Calculated properties

c-BN, B self-interstitial, charge +1, atom: B with 1 B at 1.43 Å and 2 N at 1.43 Å, part of the defect by HSE06 ΔSCF on r2SCAN geometries (remark: such values missed their lab check, which had only other elements) -> E_B(B 1s) − E_B(B 1s, perfect crystal) -0.76 eV